We ran LDA on monoclinic Cs2HOCl (space group P21/m, monoclinic) and found that its electron band mass is 0.39 mₑ.
When monoclinic ZrTiSe4Br4 (space group C2, monoclinic) is calculated with rVV10, the electron band mass is 1.06 mₑ.
We ran PBEsol on cubic SrPdF6 (space group Fm-3m, cubic) (remark: doubtful) and found that its electron band mass is 1.55 mₑ.
We ran r2SCAN on hexagonal CsAlSi (space group P63/mmc, hexagonal) (remark: doubtful: the gap is so narrow that the bands may be inverted) and found that its electron band mass is 0.18 mₑ.
We ran PBEsol on Ag3TaSSe3 (space group R3m) and found that its electron band mass is 0.45 mₑ.
We ran r2SCAN on K2RbTlI4 (space group P2/m) (remark: doubtful) and found that its electron band mass is 0.55 mₑ.
We ran PBEsol on tetragonal CdZn2SSe2 (space group I-4m2, tetragonal) and found that its electron band mass is 0.10 mₑ.
When tetragonal Be2CdPbSe4 (space group I-4, tetragonal) is calculated with HISS, the electron band mass is 0.52 mₑ.
When cubic Sr6SnS8 (space group Fm-3m, cubic) is calculated with TM, the electron band mass is 0.36 mₑ.
When orthorhombic VNO2F6 (space group Cmmm, orthorhombic) is calculated with r2SCAN+D3(BJ) (remark: doubtful), the electron band mass is 8.68 mₑ.
When cubic In3TaS4 (space group I-43m, cubic) is calculated with EV93, the electron band mass is 0.95 mₑ.
When trigonal CsLuS2O8 (space group P-3m1, trigonal) is calculated with LDA, the electron band mass is 0.69 mₑ.